Computed values

Compound & System & Theory & Remark & Result \\
\hline
rhombohedral BaTiO3 & chromium on the barium site (Cr_Ba) & r2SCAN with HSE06 band edges & less sure for a partly filled d or f shell; the host's gap is unsure; this method missed its lab check & transition level above valence band (+4/+3) 0.61 eV; transition level below conduction band (+4/+3) 3.35 eV; transition level above valence band (+3/+1) 1.68 eV; transition level below conduction band (+3/+1) 2.28 eV; transition level above valence band (+1/0) 2.79 eV; transition level below conduction band (+1/0) 1.17 eV \\
the fcc Cu(111) / Os2Al3-type Ru2Al3(110) junction & listed from the bottom up, matched at 12:2 surface cells, strained by up to 2.6%, each crystal's close-packed rows turned from the last one's by 11° & PBEsol & the same calculation in r2SCAN missed its lab check; an idealized interface & work of adhesion (between the lower Cu and the upper Ru2Al3) 3.17 J/m² \\
Rh adatom on free-standing h-BN monolayer containing a four-atom nanopore (one N and its three nearest neighbours) with O in place of its 6 rim atoms & - & r2SCAN+rVV10 & this method missed its lab check & binding energy (at its deepest site, against the free atom, positive if bound) 0.84 eV; energy relative to the free atom (at the transition state for passing through) -0.55 eV; energy relative to bulk Rh (at its deepest site) 4.95 eV; energy relative to bulk Rh (at the transition state for passing through) 5.24 eV; energy relative to an adatom on the pristine sheet (at its deepest site) 0.16 eV; energy relative to an adatom on the pristine sheet (at the transition state for passing through) 0.45 eV \\
T-phase (P42/nmc) HfO2 (001) film with 2 layers of metal ions and vacuum on both sides & orientation given in the axes of a 3.6 × 3.6 × 5.2 Å cell, both faces clean, constrained to its original symmetry & one-shot HSE06 on r2SCAN+rVV10 orbitals and geometries & not checked against measurements & energy of the crystal that it was cut from relative to the bulk monoclinic (P21/c) phase 155.5 meV per cation \\
Rh(CH2CHCH)(CO)2* fragmentation step giving Rh(CO)2* + CH2CHCH* on a RhAl(110) slab with an Al/Rh mixed termination & - & harmonic transition-state theory on RPBE//rev-vdW-DF2 & the saddle has no imaginary mode on a rigid slab & log10 of the forward rate constant in s⁻¹ (200 °C) 6.4; log10 of the forward rate constant in s⁻¹ (300 °C) 7.5; log10 of the forward rate constant in s⁻¹ (400 °C) 8.3; log10 of the backward rate constant in s⁻¹ (300 °C, per site at unit coverages) 9.3 \\
gas-phase dissociation EtSH → C2H5 + SH & parent molecule: ethanethiol & B2GP-PLYP-D3(BJ)//ωB97X-D3(BJ) & not checked against measurements & bond dissociation energy at 0 K 3.02 eV \\
OH-terminated amorphous SiO2 (4.1 OH nm⁻²) & band of the Si-O stretch of OH bonded to Si (mixed with the motion of the slab's own bonds; the lower in wavenumber of 2 such; one mode per cell) at the reacting site before the step O-H* + SiPh(OMe)3 → O-SiPh(OMe)2* + MeOH, simulation cell of 1.5 nm² & rev-vdW-DF2 & one small patch, and a learned potential made the glass & mean length of the stretching bonds 1.649 Å \\
aluminum adatom on a single layer of InSe in vacuum, with no substrate & - & HSE06 & depends on the cell's size; the same atoms are lower as another defect; such values missed their lab check & transition level above valence band (0/-1) 2.31 eV; transition level below conduction band (0/-1) -0.04 eV; transition level relative to the vacuum level (0/-1) -4.13 eV \\